DFT results

CHCHCHCHCHCH* → 2 CHCHCH* on Cu(111)
functional: r2SCAN+rVV10//rev-vdW-DF2
remark: not checked against measurements
reaction energy relative to isolated adsorbed species, without coadsorbate interactions: 1.07 eV

amorphous multicomponent oxide with In, Ga and Zn cations in a mole ratio of 5:1:6, Zn atom (bonded to 4 O at 1.91 to 1.99 Å) (the lower in coupling of 2 such), defect-free quenched configuration #2
functional: r²SCAN
remark: such values missed their lab check; a learned potential made the glass
nuclear quadrupole coupling constant C_Q of ⁶⁷Zn: -14.6 MHz
EFG asymmetry parameter η: 0.68

SiFI3* on Si-terminated Mo3Si(110)
functional: r2SCAN+rVV10//rev-vdW-DF2
remark: the same calculation in rev-vdW-DF2 missed its lab check on binding energies; some starts fell apart, so it may be short-lived
harmonic free energy of adsorption at 10 Pa and 200 °C: -0.92 eV
harmonic free energy of adsorption at 10 Pa and 300 °C: -0.65 eV
harmonic free energy of adsorption at 10 Pa and 400 °C: -0.38 eV

amorphous multicomponent oxide with In, Ga and Zn cations in a mole ratio of 3:1:2, O atom (bonded to 1 In and 2 Ga; 2.85 Å from the defect) at an O vacancy holding two H (charge 0; as two H on metals; the missing O was bonded to 1 In, 1 Ga and 2 Zn; nearest metals Zn at 1.9 Å, Ga at 1.9 Å, Zn at 2.2 Å, In at 2.8 Å and Ga at 3.4 Å)
functional: r²SCAN
remark: such values missed their lab check; a learned potential made the glass
¹⁷O C_Q: 6.17 MHz
EFG asymmetry parameter η: 0.53

methylated a-SiO2 (SiOCH model) with 2.8 Si-CH3 and 1.4 OH per nm², Hf(NO3)4 adsorbed, supercell area of 1.45 nm²
functional: optB88-vdW//r2SCAN+rVV10
remark: not checked against measurements; one patch of a glass that a learned potential made; the slab may have a lower form
molecular ΔE_ads (negative for binding): -1.19 eV

the second transition state in the aqueous cleavage of the Si-Si bond of SiH2(OH)-SiH2OH (a cluster model of silicon) by OH⁻, 3 further explicit waters, etchant at 1 mol/L, associative path; at this point: Si-Si breaks
functional: B3LYP-D4/C-PCM
silicon–silicon separation along the bond to the leaving group: 2.886 Å
absolute value of the imaginary frequency: 133 cm-1

GeH2 + Cl channel of gas-phase GeH2Cl dissociation
functional: ωB97M-V//ωB97X-D3(BJ)
remark: not checked against measurements
bond dissociation energy at 0 K: 2.98 eV

Sn-for-Nb substitution at a (11-20)-plane 180° domain wall in the R3c phase of LiNbO3, Y domain wall, defect in charge state -1 at fractional (0.5, 0.5, 0.5) of the non-polar rhombohedral parent cell, 82 Å² of wall area per defect
functional: PBEsol on r2SCAN+rVV10 geometries
remark: not checked against measurements; uncorrected for its images' field, which can attract the wall
trapping energy of the defect at the domain wall, positive if attractive: 0.138 eV
defect energy offset between the two domains, magnitude: 0.001 eV

bare Ir(111), C atom (bonded to 3 H and Al) of intact adsorbed AlMe2Cl, coverage 0.98 per nm²
functional: r2SCAN on r2SCAN+rVV10 geometries
remark: partly dissociated, with a bond stretched by over 18%
ground-state partial charge on C from Bader analysis: -0.73 e
Bader charge on core-ionised C, counting the hole's positive charge: -1.37 e
number of electrons gained by the adsorbate on core-hole formation from Bader analysis, which overestimates the charge transfer: 0.45

H/Si(100)-(2×1) (1 H per dimer atom, then H → F at 5.1 nm⁻²), recoil ejection of F from the surface, 1.18 nm² slab at 0 K, outermost F with 1 bond to substrate Si, launched at 6.846 eV along the outward normal, single run
functional: r2SCAN molecular dynamics
potential energy gain after 6.76 fs: 1.61 eV
potential energy gain after 14.92 fs: 3.32 eV
potential energy gain after 23.92 fs: 4.43 eV
potential energy gain after 35.92 fs: 5.24 eV
potential energy gain after 52.42 fs: 5.73 eV

beta-Ga2O3 (space group C2/m), Fe on Ga's site, octahedral Ga site, neutral, 5 unpaired electrons
functional: r²SCAN
distance of the iron atom from its nominal lattice position: 0.04 Å

[Bi(H2O)8]3+ + C2H2N3- = [Bi(C2H3N3)(OH)(H2O)4]2+ + 3 H2O (aqueous), ligand, in any protonation state: 1,2,4-triazole
functional: DLPNO-CCSD(T)/CBS//B3LYP-D4 plus ωB97M-V/SMD solvation with no outer waters
remark: the same calculation in ωB97M-V/SMD missed its lab check; the method's mean absolute error on like measurements is 9.5 log units
log10 of the stability constant at 25 °C: 18.3

quartz-type germanium dioxide, missing O atom next to an interstitial H atom, lowest-energy configuration for each charge state
functional: r²SCAN
remark: not checked against measurements
P_min (q = -1, EF at VBM), lowest principal value of the elastic dipole tensor Pij (P > 0 for expansion): -7.7 eV
intermediate principal component of the defect elastic dipole in charge state -1, Fermi energy at the valence-band maximum, positive for a defect that expands the host: -1.2 eV
P_max(q = -1, EF = E_VBM), largest eigenvalue of the elastic dipole tensor (positive = expansion): 0.6 eV

OSG (SiCOH) with one methyl group per Si atom (modeled as Si22C22O33H66), one NH3 molecule, transition-state geometry, bottleneck of one simulation cell, centered 2.1 Å from the nearest atom of the unperturbed host, shortest guest–host contact 2.14 Å (H···H)
functional: r2SCAN+rVV10
remark: the glass is a bond-switching model; the gas only turns or shifts at the saddle; one of the path's saddles is unconfirmed, so the barrier may be too low; a lower path may be missing
harmonic vibrational frequency of the guest's highest mode with the glass atoms frozen: 3570 cm-1
rigid-host harmonic frequency ω of guest mode 2 (in descending order of frequency): 3560 cm-1
3rd highest harmonic frequency from the guest-only partial Hessian: 3440 cm-1
harmonic vibrational frequency of the guest's 4th highest mode with the glass atoms frozen: 1650 cm-1
harmonic vibrational frequency of the guest's 5th highest mode with the glass atoms frozen: 1630 cm-1
harmonic vibrational frequency of the guest's 6th highest mode with the glass atoms frozen: 1060 cm-1

NiAs-type VP (space group P63/mmc)
functional: optB88-vdW//rev-vdW-DF2
remark: not checked against measurements
E_form (from solid V and black phosphorus): -0.81 eV/atom

H* + MoF6* → HF* + MoF5* on Si-terminated Mo5Si3(110)
functional: RPBE//rev-vdW-DF2
remark: a much lower path may exist; DFT didn't follow the whole path
Ea relative to separately adsorbed reactants: 2.02 eV

ZrO2 (space group Pca21), Sb on Zr's site
functional: DD-RSH-CAM
remark: this method missed its lab check
maximum stable charge state: 1 e
lowest stable charge state: -1 e

a-GaZnO (Ga:Zn = 1:5), Ga atom (bonded to 4 O; 3.59 Å from the defect) at an O vacancy holding one H (charge -1; as H on metal; the missing O was bonded to 1 Ga and 3 Zn; nearest metals Zn at 1.4 Å, Zn at 1.9 Å, Zn at 2.0 Å, Ga at 2.3 Å and Zn at 3.3 Å)
functional: r²SCAN
remark: not checked against measurements; a learned potential made the glass; it may ionize in a larger cell; metals trap two of the electrons, and in HSE06 such forms are almost never as stable as charge +1; without the cell's charged background, about 0.2 eV higher per unit of positive charge; with the core hole its sign may differ
Ga 1s BE shift (initial state only) vs. mean Ga BE of the defect-free film: -0.52 eV
initial-state Ga 1s core-level binding energy shift relative to the same atom in the defect-free structure: 0.01 eV

an O vacancy in amorphous In-Ga-Zn oxide (In:Ga:Zn = 1:1:2), 162-atom sample no. 2, Fermi level at the conduction band minimum, against ½O2
functional: HISS
remark: a learned potential made the glass; not checked against measurements; the highest saddle's energy is only estimated
formation plus migration energy for long-range diffusion, from the lowest-energy site, charge state +2: 4.74 eV

rutile tin dioxide (space group P42/mnm, No. 136), Sb-for-Sn substitution, net charge +1 e
functional: r²SCAN
mean Bader charge on 6 O atoms at 2.0 Å from the defect centre: -1.27 e
mean Bader charge on 2 Sn atoms at 3.2 Å from the defect centre: 2.58 e
mean Bader charge on 4 O atoms at 3.6 Å from the defect centre: -1.28 e
mean Bader charge on 3 Sn atoms at 3.7 Å from the defect centre: 2.58 e

the aqueous conversion of [Zn(HO2)3(H2O)2]⁻ (trigonal bipyramidal, singlet, ligand bound by 3 O, protonated at O ×3) to [Zn(HO2)(H2O2)2(OH)2]⁻ (trigonal bipyramidal, singlet, ligand bound by 1 O and 2 OH, protonated at O ×3 and coordinated O ×2), balanced by liquid water; ligand, in any protonation state: peroxide
functional: PBE0-D3(BJ)/SMD//B3LYP-D4 with no outer waters
remark: not checked against measurements
ΔG⦵ at 25 °C: -10.9 kJ/mol

gas-phase dissociative electron attachment e⁻ + MoCl3(NCMe)2 → MoCl2(NCMe)2⁻ + Cl, NCMe: acetonitrile
functional: PBE0-D3(BJ)//ωB97X-D3(BJ)
remark: not checked against measurements; a ground state's spin is unsure
thermochemical threshold Eth(0 K): 2.92 eV

gaseous Rh(O)H2⁺, triplet, rearranged, cation of: dihydridooxorhodium
functional: r2SCAN-D4//ωB97X-D3(BJ)
remark: the singlet is spin-contaminated, so the true gap is probably about twice this
singlet–triplet splitting ΔEST (singlet minus triplet, no ZPE): 0.34 eV

W_5 on bare β-Mo2N-type tetragonal W2N(001), not reacted with the substrate
functional: PBEsol
remark: the same calculation in r2SCAN+rVV10 missed its lab check; rests on an intact structure that is metastable against reacting with the surface; the surface is metastable, as it has a lower form
energy of the heaped or upright form less the flat-lying form: 0.11 eV